According to PBEsol with spin–orbit coupling, TiTe4 [P4/mcc] has a (1/ρ)(dρ/dT) at room temperature of 0.35 % per K, a specific electrical resistance at 77 K of 12 μΩ-cm, a 8 nm wire resistivity at room temperature along the best of three axes of 140 μΩ-cm, a current-weighted electron mean free path at room temperature of 11 nm, a τ_Drude (300 K) of 23 fs and a Wiedemann–Franz estimate of κe at room temperature of 12 W m⁻¹ K⁻¹.
According to PBEsol with spin–orbit coupling, Sc₃Sb₂Te [P6₃/mmc, No. 194] has a (1/ρ)(dρ/dT) at room temperature of 0.37 % per K, a specific electrical resistance at 77 K of 3.9 μΩ-cm, a 8 nm wire resistivity at room temperature along the best of three axes of 37 μΩ-cm, a current-weighted electron mean free path at room temperature of 11 nm, a τ_Drude (300 K) of 22 fs and a Wiedemann–Franz estimate of κe at room temperature of 27 W m⁻¹ K⁻¹.